- ion-pair dissociation channel e⁻ + ClNO2 → ClNO⁺ + O⁻ + e⁻ (gas phase, cation as loosely bound fragments): CCSD(T)//ωB97X-D3(BJ) (remark: not checked against measurements) Eth (thermochemical, 0 K) 11.98 eV
- dissociative ionization of gaseous GeBr3I into GeBr2I + Br⁺ + 2 e⁻ by electron impact: CCSD(T)//ωB97X-D3(BJ) (remark: not checked against measurements) Eth (thermochemical, 0 K) 14.69 eV
- bond-breaking attack by aqueous H2O2, whose O–O bond stays intact, on the Y–O bond of the Y-silicate model cluster Y(OH)2(H2O)–OSi(OH)3, 3 extra explicit H2O, [etchant] = 1 M, incoming ligand coordinates to the metal first: ωB97M-V/SMD//B3LYP-D4 (remark: this method missed its lab check; includes the metal's uptake of water; the metal may hold too few waters; forms with a further bridge, which can be much lower, were left out) ΔG(separated reactants → reactant complex) at 25 °C -50.9 kJ mol⁻¹, activation free energy from the separated reactants to the first transition state (Y–O bond formation) at 25 °C -29.8 kJ mol⁻¹, free energy of intermediate 1 (bond not yet cleaved, new ligand other than water bound to the metal) at 25 °C with respect to the separated reactants -44.9 kJ mol⁻¹, ΔG‡ of TS2 (2 H transfers) measured from the separated reactants at 25 °C -28.5 kJ mol⁻¹, G_rel of intermediate 2 after coordination of a new non-water ligand to the metal and before bond cleavage (25 °C, reference: separated reactants) -61.4 kJ mol⁻¹, G(TS3, 2 H transfers) − ΣG(isolated reactants) at 25 °C -34.3 kJ mol⁻¹
- amorphous In-Ga-Zn oxide (In:Ga:Zn = 2:1:1), In atom (bonded to 6 O; 2.89 Å from the defect) at interstitial H (charge -1; as a hydroxyl; nearest metals Ga at 2.5 Å, Ga at 2.6 Å, In at 2.7 Å, In at 2.7 Å and In at 2.8 Å): LAK on r2SCAN geometries (remark: such values missed their lab check, which had only other elements; a learned potential made the glass; metals trap two of the electrons, and in HSE06 such forms are almost never as stable as charge +1; includes a lasting rearrangement of the glass) ¹¹⁵In quadrupolar coupling constant C_Q 203 MHz
- low-density amorphous InGaZnO4 (5.53 g/cm³), Ga atom (bonded to 4 O at 1.81 to 1.90 Å), defect-free, melt-quenched sample 8: r2SCAN with semicore states (remark: such values missed their lab check; a learned potential made the glass) C_Q (e²qQ/h) of ⁷¹Ga 20.3 MHz
- wurtzite aluminium nitride in No. 186, nitrogen self-interstitial complexed with hydrogen in an interstitial position, charge -1, spin 1/2, about Cs symmetry, nucleus: N with 4 Al at 1.82 to 2.00 Å, 2.34 Å from the atom with the most spin: HSE06 (remark: this charge is never the stable one) isotropic ¹⁴N hfcc 28.0 MHz, ¹⁴N anisotropic hyperfine constant b (A∥ = a + 2b) 5.92 MHz, ¹⁴N quadrupole coupling constant e²qQ/h 0.64 MHz, η 0.43, Voronoi spin population of the atom 0.114 electrons, integrated s spin density inside the atomic PAW sphere 0.011 electrons
- amorphous Si3N4, reaction Si-N + H2S → Si-SH + H-N of one molecule with one Si-N bond, at one 1.81 Å bond picked as typical, with the attacked Si bonded to 4 N, and the leaving N to 3 Si at angles of 114° and 125° to the bond: r2SCAN+rVV10 (remark: this method missed its lab check on reaction energies; a learned potential made the glass; other bonds change too) overall reaction energy from the free gas molecule and guest-free glass to the product (negative if downhill) 3.91 eV
- IrO2 in P42/mnm, Ru on Ir's site: r²SCAN Bader charge on Ru 1.82 e, Ru magnetic moment 0.5 Bohr magnetons, relaxation volume -0.6 Å3, shortest Ru-O interatomic distance 1.95 Å
- α-quartz silicon(IV) oxide in No. 154, arsenic atom occupying a silicon lattice site complexed with an aluminum atom occupying a silicon lattice site, charge +1, spin 1/2, about C1 symmetry, nucleus: O with 2 Si at 1.59 to 1.63 Å, 2.58 Å from the atom with the most spin: HSE06 (remark: HSE06, which gave the structure, may spread the hole too far) Fermi contact hyperfine coupling a_iso of ¹⁷O -2.79 MHz, b(¹⁷O) in A∥ = a + 2b -13.8 MHz, nuclear quadrupole coupling constant of ¹⁷O -5.14 MHz, η 0.63, Voronoi spin population of the atom 0.075 electrons, integrated s spin density inside the atomic PAW sphere 0.001 electrons
- the reaction CH3C(C)CHC(CH)CH3* + O* → CH3C(CH)CHC(C)CH2* + OH* on Ru(10-15): r2SCAN+rVV10//rev-vdW-DF2 (remark: not checked against measurements) ΔEr (each adsorbed species calculated separately) 0.12 eV
- tantalum monoarsenide in No. 109, freestanding NW (wire axis ∥ [110], D = 0.95 nm), 20 atoms/cell, cell formula Ta10As10: PBEsol + non-self-consistent spin-orbit coupling on rescaled r2SCAN geometries (remark: partly reconstructed from the ideal cut) electronic density of states at the Fermi energy, N(EF) 0.474 states/(eV atom)
- cassiterite (tin(IV) oxide), carbon atom occupying an oxygen lattice site, q = +2: r²SCAN (remark: the vacancy's electrons may be shared out unevenly) Q_Sn (Bader, single atom at r = 0.8 Å from the defect centre) 1.40 e, average Bader charge of 2 O atoms 2.1 Å from the defect center -1.27 e, Q_O (Bader, single atom at r = 2.3 Å from the defect centre) -1.27 e, average Bader charge of 2 O atoms 2.6 Å from the defect center -1.26 e, Q_Sn (Bader, single atom at r = 3.1 Å from the defect centre) 2.56 e, Q_Sn (Bader, single atom at r = 3.2 Å from the defect centre) 2.42 e
- polar orthorhombic (Pca21) HfO2 with Fe on 6.25% of the cation sites and compensating vacancies on 1.56% of the O sites, stress-free, one quasi-random Hf30Fe2O63 cell: r2SCAN+rVV10 mean Z* of Fe 3.65 e, mean Z* of Hf 5.20 e, mean Z* of O -2.59 e
- pristine (100) surface of TiN, reaction RuCp2 → C10H9Ru* + H* (by C-H scission, with the H going to the surface's N; RuCp2 = bis(cyclopentadienyl)ruthenium) at a full inhibitor layer of 3-hexyne (bound by hexyne → C6H9* + ½ H2; 2.8 per nm²), 1.78 nm² surface unit cell, gas-phase pressure of 10 Pa: transition-state theory on rev-vdW-DF2//r2SCAN+rVV10 (remark: not checked against measurements; a spectator ligand has slipped on or left its metal; an unconfirmed saddle; its electronic state is in doubt; the product can fall back, so it assumes a further step that takes 1 s; with estimated vibrations) log₁₀ of the net reaction rate per surface site (s⁻¹) at 150 °C, side reactions ignored -41.7, log₁₀ of the net reaction rate per surface site (s⁻¹) at 250 °C, side reactions ignored -36.0, log₁₀ of the net reaction rate per surface site (s⁻¹) at 350 °C, side reactions ignored -32.2
- gas-phase oxidative addition of Si2H6 to IrCl(CO)2 to form Ir(SiH3)2Cl(CO)2: PBE0-D3(BJ) on a saddle from the learned potential OrbMol-v2 (remark: not checked against measurements; DFT didn't confirm this saddle) saddle-point electronic energy on the singlet PES relative to the reactant asymptote -82.7 kJ mol⁻¹
- Mg2Cu3Si in P63/mmc, averaged over orientations, single crystal with fully diffuse surfaces: RPBE + a Boltzmann size-effect model (remark: not checked against measurements; its bulk resistivity comes from a calculation that missed its lab check) 295 K resistivity of a square nanowire, 5 nm × 5 nm cross-section 45.5 μΩ cm, 295 K resistivity of a square nanowire, 10 nm × 10 nm cross-section 27.5 μΩ cm, 295 K resistivity of a square nanowire, 20 nm × 20 nm cross-section 18.4 μΩ cm, 295 K resistivity of a square nanowire, 50 nm × 50 nm cross-section 12.9 μΩ cm
- MgO in Fm-3m, B on Mg's site next to Ti on Mg's site, charge +2, C1 but nearly Cs symmetry, local vibrational mode: the 2nd highest of 4: HSE06 at r2SCAN's lattice (remark: its lab check passed, but had no case like this) harmonic vibrational frequency 1180 1/cm
- wurtzite gallium mononitride in No. 186, hydrogen in an interstitial position complexed with a tin atom occupying a gallium lattice site, q = 0: r²SCAN Q_N (Bader, single atom at r = 2.0 Å from the defect centre) -1.60 e, average Bader charge of 2 N atoms 2.1 Å from the defect center -1.61 e, average Bader charge of 2 Ga atoms 2.4 Å from the defect center 1.64 e, average Bader charge of 2 Ga atoms 2.8 Å from the defect center 1.61 e, average Bader charge of 3 N atoms 2.9 Å from the defect center -1.60 e, Q_N (Bader, single atom at r = 3.0 Å from the defect centre) -1.60 e
- a-In–Ga–Zn–O with cation ratio In:Ga:Zn = 2:2:1, O atom (neighbours Ga at 1.87 Å (which has 5 O), Zn at 1.94 Å (4 O), In at 2.19 Å (6 O)), defect-free, melt-quenched sample 4, broadened by 1 eV, energy scale aligned to the experimental peak of ZnO: LAK with a full core hole on r2SCAN geometries (remark: not checked against measurements; a learned potential made the glass) σ_peak (O K-edge absorption, 1st of 2 peaks) 0.81 Mb, cross section at the 2nd of 2 maxima in the O K-edge NEXAFS 0.75 Mb
- vacancy-compensated Dy-doped Pca2₁ HfO2, Dy on 12.5% of cation sites and vacancies on 3.12% of O sites, zero stress, one Hf28Dy4O62 SQS supercell, coherent switching, oxygen moving across the cation planes, Pbcm pathway: r²SCAN (remark: the same calculation in r2SCAN+rVV10 missed its lab check; real films switch at far lower fields) Ec,int from the path's maximum slope, forward direction 23.7 MV/cm, theoretical intrinsic coercivity from the steepest slope of the polarization-reversal path, backward 30.8 MV/cm
- a-HfO2 slab with 6.7 surface OH per nm², reaction MoO2Cl2 → MoO2Cl* + Cl* at a full inhibitor layer of butanethiol (bound by BuSH + OH* → C4H9S* + H2O; 3.3 per nm²), less one molecule per cell,, 1.19 nm² surface unit cell, gas-phase pressure of 10 Pa: transition-state theory on HSE06-D3(BJ)//r2SCAN+rVV10 (remark: not checked against measurements; from a constrained structure, not a true saddle; in the adsorbed product the ligand only bridges to the surface; one patch of a glass that a learned potential made; the product can fall back, so it assumes a further step that takes 1 s; with estimated vibrations) log₁₀ of the net reaction rate per surface site (s⁻¹) at 250 °C, side reactions ignored -0.3, log₁₀ of the net reaction rate per surface site (s⁻¹) at 400 °C, side reactions ignored -3.3, log₁₀ of the net reaction rate per surface site (s⁻¹) at 550 °C, side reactions ignored -5.2
- gallium ad-atom on a free-standing GaS sheet one layer thick: rev-vdW-DF2 equilibrium charge state at midgap 1 e
- porous methylated silica glass (SiCOH) containing two CH3 groups per three Si (modeled by Si27C18O45H54), one Kr atom, at the minimum-energy site of one simulation cell, centre 2.71 Å from the closest atom of the guest-free glass, closest contact Kr···H = 3.07 Å: r2SCAN+rVV10 (remark: not checked against measurements; the glass is a bond-switching model) energy of solution from the gas phase (negative if energetically favourable) -0.22 eV, zero-point energy correction to the solution energy 0.01 eV
- Cu in Fm-3m, Pd on Cu's site at the coherent twin boundary on (111): r²SCAN (remark: not checked against measurements) ΔE_seg (site adjacent to the fault plane, nearest position, negative = segregation favored) 0.001 eV, segregation energy at the lowest-energy site near the fault (negative = bound) -0.001 eV
- hexagonal La2O3 in P-3m1, Ni on La's site: G₀W₀@r2SCAN + r2SCAN relaxation energies (remark: less sure for a partly filled d or f shell; r2SCAN misplaces the host's 4f levels; the host's gap may be too narrow; not converged with the cell's size; not checked against measurements) (2-/3-) triple acceptor level above the valence band 4.45 eV
- polar orthorhombic (Pca21) Hf0.5Zr0.5O2, (001) epitaxial film, biaxial strain of +1%, alloy modelled by one Hf16Zr16O64 SQS, spatially uniform switching via a tetragonal structure: HSE06 on r2SCAN+rVV10 geometries (remark: not checked against measurements) polarization reversal barrier 61.6 meV per formula unit
- amorphous In2O3, O atom (of a hydroxyl; neighbours In at 2.27 Å (which has 4 O), In at 2.32 Å (5 O), In at 2.34 Å (5 O); H at 0.993 Å; 0.99 Å from the defect) at interstitial H (charge -1; as a hydroxyl; nearest metals In at 2.6 Å, In at 2.7 Å, In at 2.8 Å, In at 2.8 Å and In at 3.1 Å): HSE06 on r2SCAN geometries (remark: such values missed their lab check; a learned potential made the glass; it may ionize in a larger cell; metals trap two of the electrons, and in HSE06 such forms are almost never as stable as charge +1; includes a lasting rearrangement of the glass) ¹⁷O QCC (C_Q) -3.95 MHz, quadrupole asymmetry parameter η 0.63
- cubic gallium monoarsenide, molybdenum in an interstitial position, zero net charge: HSE06 (partly with r2SCAN force constants) + T-matrix (remark: not checked against measurements; from a small supercell, whose images affect the defect strongly) frequency of resonant phonon scattering 4.0 THz
- CH3C(CH2)CH3 adsorbed on Si-terminated t-WSi2(112): rev-vdW-DF2 (remark: this method missed its lab check) E_ads (negative if bound) -1.26 eV, formation energy w.r.t. CH4(g) + H2(g) 2.04 eV
- gas-phase dissociative electron attachment e⁻ + SiMeI3 → SiI3 + CH3⁻: PBE0-D3(BJ)//ωB97X-D3(BJ) (remark: not checked against measurements) Eth (thermochemical, 0 K) 3.56 eV
- gaseous GeH(OH)3, name: trihydroxygermane: ωB97M-V//ωB97X-D3(BJ) (remark: not checked against measurements) first vertical ionization energy 11.57 eV, IP_ad 10.70 eV
- gaseous InF3(CO), name: carbonyltrifluoroindium: r2SCAN-D4//ωB97X-D3(BJ) (remark: not checked against measurements) first vertical ionization energy 12.36 eV, AIE (cation rearranges) 11.25 eV, EA_v 0.92 eV